Computed values

Within r2SCAN with HSE06 band edges, the point defect Cd_B in cubic BAs (chemical potentials referenced to the elemental phases) (remark: not converged with the cell's size; not checked against measurements) is found to have a formation energy for EF in the middle of the band gap of 3.62 eV and a stable charge state q at midgap EF of -1 e.
The point defect Fe_Cd in Mg3CdTe4 (space group #215) (ordered structure, atoms exchanged with the bulk elements) was studied in HSE06 (remark: a hybrid suits this metal reservoir poorly; not checked against measurements), where its formation energy for EF in the middle of the band gap equals 0.46 eV, its stable charge state q at midgap EF equals 0.00 e, its defect formation energy at the valence band maximum (q = +1) equals 0.25 eV, its defect formation energy at the valence band maximum (q = 0) equals 0.46 eV and its defect formation energy at the valence band maximum (q = -1) equals 3.05 eV.
Within rev-vdW-DF2 with HSE06 band edges, the point defect Pd_i in YAG (Y3Al5O12) (chemical potentials referenced to the elemental phases) (remark: a lower state may be missing; not checked against measurements) is found to have a formation energy for EF in the middle of the band gap of 6.16 eV and a stable charge state q at midgap EF of 0.00 e.
Within rev-vdW-DF2 with HSE06 band edges, the point defect Ba_Ta in LiNbO3-type LiTaO3 (chemical potentials referenced to the elemental phases) (remark: not converged with the cell's size; not checked against measurements) is found to have a formation energy for EF in the middle of the band gap of 6.89 eV and a stable charge state q at midgap EF of -3 e.
The point defect Gd_Al in GaAlSb2 (space group #115) (ordered structure, atoms exchanged with the bulk elements) was studied in rev-vdW-DF2 with HSE06 band edges (remark: the guest's 4f shell is frozen; not checked against measurements), where its formation energy for EF in the middle of the band gap equals 0.16 eV and its stable charge state q at midgap EF equals 0.00 e.
The point defect Pd_Al in Al4Sb3As (space group #215) (ordered structure, atoms exchanged with the bulk elements) was studied in rev-vdW-DF2 with HSE06 band edges (remark: not checked against measurements), where its formation energy for EF in the middle of the band gap equals 1.54 eV and its stable charge state q at midgap EF equals 0.00 e.
Within rev-vdW-DF2 with HSE06 band edges, the point defect Zn_Ga in Ga7AlAs8 (space group #216) (ordered alloy, 24g site, 4 As nearest neighbours at a mean 2.46 Å, elemental reservoirs) (remark: not checked against measurements) is found to have a formation energy for EF in the middle of the band gap of 0.28 eV and a stable charge state q at midgap EF of -1 e.
Interstitial Ag in MgZn3Se4 (space group P-43m) (an ordered alloy, with the pure elements as reservoirs) was studied in r2SCAN with HSE06 band edges (remark: a lower state may be missing; not checked against measurements), where its formation energy for EF in the middle of the band gap equals 1.45 eV and its stable charge state q at midgap EF equals 1 e.
Within r2SCAN+rVV10 with HSE06 band edges, the point defect Al_Sb in antimonselite (Sb2Se3) (substitutional on Wyckoff site 4c, surrounded by 5 selenium atoms at a mean 2.84 Å, atoms taken from and returned to the pure elements) (remark: not checked against measurements) is found to have a formation energy for EF in the middle of the band gap of -1.20 eV and a stable charge state q at midgap EF of 0.00 e.
Within r2SCAN+rVV10 with HSE06 band edges, the point defect Ir_Al in B3 AlSb (chemical potentials referenced to the elemental phases) (remark: not checked against measurements) is found to have a formation energy for EF in the middle of the band gap of 2.60 eV and a stable charge state q at midgap EF of 0.00 e.
Within rev-vdW-DF2 with HSE06 band edges, the point defect Zr_Ga in Ga3AlP4 (space group #215) (ordered structure, atoms exchanged with the bulk elements) (remark: not checked against measurements) is found to have a formation energy for EF in the middle of the band gap of 0.79 eV and a stable charge state q at midgap EF of 1 e.
Within r2SCAN with HSE06 band edges, the point defect S_O in rhombohedral BaTiO3 (space group #160) (chemical potentials referenced to the elemental phases) (remark: not checked against measurements) is found to have a formation energy for EF in the middle of the band gap of 4.26 eV and a stable charge state q at midgap EF of 0.00 e.
Within HSE06, the point defect Ni_i in WO3 (space group #14) (chemical potentials referenced to the elemental phases) (remark: a lower state may be missing; a hybrid suits this metal reservoir poorly; not checked against measurements) is found to have a formation energy for EF in the middle of the band gap of -2.39 eV, a stable charge state q at midgap EF of 2 e, a defect formation energy at the valence band maximum (q = +3) of -6.87 eV and a defect formation energy at the valence band maximum (q = +2) of -5.56 eV.
The point defect Pd_i in rhombohedral MoS2 (chemical potentials referenced to the elemental phases) was studied in rev-vdW-DF2 with HSE06 band edges (remark: a lower state may be missing; not checked against measurements), where its formation energy for EF in the middle of the band gap equals 1.42 eV and its stable charge state q at midgap EF equals 0.00 e.
Within HSE06, Sr on Mg's site in MgZn7Se8 (space group F-43m) (an ordered alloy, with the pure elements as reservoirs) (remark: not checked against measurements) is found to have a formation energy for EF in the middle of the band gap of 0.16 eV, a stable charge state q at midgap EF of 0.00 e and a defect formation energy at the valence band maximum (q = 0) of 0.16 eV.
Within r2SCAN with HSE06 band edges, the point defect Ni_Y in rhombohedral YOF (chemical potentials referenced to the elemental phases) (remark: not checked against measurements) is found to have a formation energy for EF in the middle of the band gap of 8.17 eV and a stable charge state q at midgap EF of -1 e.